{"formula": "tetragonal InGa2AlSb4", "sg": "P-42m", "xc": "r²SCAN", "D_calc [g/cm³]": 5.227, "average nearest-neighbor distance [angstrom]": 2.691, "a [angstrom]": 6.244, "lattice parameter c [angstrom]": 6.259, "average nearest-neighbor distance at the 4-coordinate Sb site [angstrom]": 2.707}
{"formula": "monoclinic ordered Mg0.5Cd0.5O", "sg": "C2/c", "xc": "PBEsol", "D_calc [g/cm³]": 5.952, "average nearest-neighbor distance [angstrom]": 2.097, "a [angstrom]": 11.42, "cell length b [angstrom]": 3.069, "lattice parameter c [angstrom]": 5.588, "β (conventional cell) [deg]": 106.0}
{"formula": "Sr3VO4", "sg": "P2/c", "xc": "HSE06", "D_calc [g/cm³]": 5.207, "average nearest-neighbor distance [angstrom]": 2.374, "a [angstrom]": 6.022, "cell length b [angstrom]": 7.016, "lattice parameter c [angstrom]": 6.052, "β (conventional cell) [deg]": 109.6}
{"formula": "orthorhombic PbPtO4", "sg": "Cmmm", "xc": "r²SCAN", "D_calc [g/cm³]": 10.25, "average nearest-neighbor distance [angstrom]": 2.032, "a [angstrom]": 6.723, "cell length b [angstrom]": 6.824, "lattice parameter c [angstrom]": 3.293, "average nearest-neighbor distance at the 6-coordinate Pb site [angstrom]": 2.166}
{"formula": "orthorhombic Ag3InCu2Sn2", "sg": "Amm2", "xc": "PBEsol", "D_calc [g/cm³]": 9.253, "average nearest-neighbor distance [angstrom]": 2.760, "a [angstrom]": 4.599, "cell length b [angstrom]": 6.327, "lattice parameter c [angstrom]": 9.905, "average nearest-neighbor distance at the 12-coordinate In site [angstrom]": 2.957}
{"formula": "tetragonal Au4Sn3", "sg": "I4/mmm", "xc": "r²SCAN", "D_calc [g/cm³]": 12.18, "average nearest-neighbor distance [angstrom]": 2.916, "a [angstrom]": 3.623, "lattice parameter c [angstrom]": 23.78, "average nearest-neighbor distance at the 10-coordinate Sn site [angstrom]": 3.195}
{"formula": "tetragonal Hf4Cr", "sg": "I4/m", "xc": "PBEsol", "D_calc [g/cm³]": 13.19, "average nearest-neighbor distance [angstrom]": 2.716, "a [angstrom]": 7.686, "lattice parameter c [angstrom]": 3.265, "average nearest-neighbor distance at the 14-coordinate Hf site [angstrom]": 3.151}
{"formula": "cubic hafnium monosilicide", "sg": "Fm-3m", "xc": "r²SCAN", "D_calc [g/cm³]": 9.003, "average nearest-neighbor distance [angstrom]": 2.671, "a [angstrom]": 5.342, "shortest interatomic distance involving Hf [angstrom]": 2.671, "expt.": "HfSi (FeB type, Pnma): density = 10.27 g/cm³"}
{"formula": "Rb2Sc2F4Br3Cl", "sg": "I4mm", "xc": "r²SCAN", "D_calc [g/cm³]": 3.418, "average nearest-neighbor distance [angstrom]": 2.452, "a [angstrom]": 5.747, "lattice parameter c [angstrom]": 18.00, "average Cl nearest-neighbor distance [angstrom]": 2.498, "average Br nearest-neighbor distance [angstrom]": 2.652}
{"formula": "orthorhombic Zr2TiSiO8", "sg": "C222", "xc": "r²SCAN", "D_calc [g/cm³]": 4.430, "average nearest-neighbor distance [angstrom]": 1.877, "a [angstrom]": 5.390, "cell length b [angstrom]": 9.960, "lattice parameter c [angstrom]": 5.396, "average nearest-neighbor distance at the 6-coordinate Si site [angstrom]": 1.827}
{"formula": "cubic Ti2MoPt", "sg": "Fm-3m", "xc": "r²SCAN", "D_calc [g/cm³]": 10.46, "average nearest-neighbor distance [angstrom]": 2.712, "a [angstrom]": 6.263, "average nearest-neighbor distance at the 8-coordinate Pt site [angstrom]": 2.712}
{"formula": "CaMgS2", "sg": "P4/mmm", "xc": "r²SCAN", "D_calc [g/cm³]": 2.590, "average nearest-neighbor distance [angstrom]": 2.741, "a [angstrom]": 3.877, "lattice parameter c [angstrom]": 5.482, "shortest interatomic distance involving Mg [angstrom]": 2.741}
{"formula": "Pb5S4Te", "sg": "I-4m2", "xc": "PBEsol", "D_calc [g/cm³]": 5.807, "average nearest-neighbor distance [angstrom]": 2.859, "a [angstrom]": 4.762, "lattice parameter c [angstrom]": 32.59, "average nearest-neighbor distance at the 4-coordinate Pb site [angstrom]": 2.889}
{"formula": "MgZnSe2", "sg": "Pmma", "xc": "r²SCAN", "D_calc [g/cm³]": 4.550, "average nearest-neighbor distance [angstrom]": 2.446, "a [angstrom]": 6.843, "cell length b [angstrom]": 3.904, "lattice parameter c [angstrom]": 6.766, "average nearest-neighbor distance at the 3-coordinate Zn site [angstrom]": 2.360}
{"formula": "tetragonal Ca4Mg4Sn3Ge", "sg": "I4mm", "xc": "r²SCAN", "D_calc [g/cm³]": 3.578, "average nearest-neighbor distance [angstrom]": 2.982, "a [angstrom]": 6.466, "lattice parameter c [angstrom]": 15.24, "mean interatomic distance between tin and its 9 nearest neighbouring atoms [angstrom]": 3.145, "mean interatomic distance between germanium and its 9 nearest neighbouring atoms [angstrom]": 3.093}
{"formula": "rhombohedral MgSc2GeO6", "sg": "R-3", "xc": "PBEsol", "D_calc [g/cm³]": 4.416, "average nearest-neighbor distance [angstrom]": 1.949, "a [angstrom]": 5.263, "lattice parameter c [angstrom]": 13.30, "average nearest-neighbor distance at the 3-coordinate Sc site [angstrom]": 2.037}
{"formula": "ScLu2AlO6", "sg": "C2/m", "xc": "HSE06", "D_calc [g/cm³]": 7.718, "average nearest-neighbor distance [angstrom]": 1.978, "a [angstrom]": 9.295, "cell length b [angstrom]": 5.374, "lattice parameter c [angstrom]": 5.324, "β (conventional cell) [deg]": 123.1}
{"formula": "tetragonal ordered CdS0.8Te0.2", "sg": "I-4", "xc": "r²SCAN", "D_calc [g/cm³]": 5.011, "average nearest-neighbor distance [angstrom]": 2.575, "a [angstrom]": 9.493, "lattice parameter c [angstrom]": 6.015, "average nearest-neighbor distance at the 4-coordinate Cd site [angstrom]": 2.606}
{"formula": "tetragonal magnesium sulphate", "sg": "I41/amd", "xc": "r²SCAN", "D_calc [g/cm³]": 3.314, "average nearest-neighbor distance [angstrom]": 1.588, "a [angstrom]": 6.511, "lattice parameter c [angstrom]": 5.691, "average nearest-neighbor distance at the 8-coordinate Mg site [angstrom]": 2.208, "expt.": "MgSO4 (phase not stated): density = 2.96 g/cm³"}
{"formula": "monoclinic Zn4TaNbN6", "sg": "C2", "xc": "r²SCAN", "D_calc [g/cm³]": 6.922, "average nearest-neighbor distance [angstrom]": 1.956, "a [angstrom]": 10.19, "cell length b [angstrom]": 5.826, "lattice parameter c [angstrom]": 5.915, "β (conventional cell) [deg]": 122.2}
{"formula": "hexagonal VMoSe2Te2", "sg": "P-6m2", "xc": "rVV10", "D_calc [g/cm³]": 6.515, "average nearest-neighbor distance [angstrom]": 2.653, "a [angstrom]": 3.485, "lattice parameter c [angstrom]": 13.57, "average nearest-neighbor distance at the 6-coordinate V site [angstrom]": 2.706}
{"formula": "MgSiN2", "sg": "Cm", "xc": "r²SCAN", "D_calc [g/cm³]": 3.142, "average nearest-neighbor distance [angstrom]": 1.796, "a [angstrom]": 10.12, "cell length b [angstrom]": 3.017, "lattice parameter c [angstrom]": 5.624, "β (conventional cell) [deg]": 98.34, "expt.": "MgSiN2 (Pna21): density = 3.12 g/cm³ (X-ray density, X-ray powder diffraction)"}
{"formula": "tetragonal lithium zinc arsenide", "sg": "P4/nmm", "xc": "HSE06", "D_calc [g/cm³]": 4.637, "average nearest-neighbor distance [angstrom]": 2.581, "a [angstrom]": 4.032, "lattice parameter c [angstrom]": 6.488, "average nearest-neighbor distance at the 9-coordinate Li site [angstrom]": 2.951, "expt.": "LiZnAs (zincblende, F-43m): density = 4.58 g/cm³"}
{"formula": "rhombohedral CsNa2BiBr6", "sg": "R3", "xc": "r²SCAN", "D_calc [g/cm³]": 4.058, "average nearest-neighbor distance [angstrom]": 2.963, "a [angstrom]": 7.666, "lattice parameter c [angstrom]": 20.92, "average nearest-neighbor distance at the 6-coordinate Cs site [angstrom]": 3.677}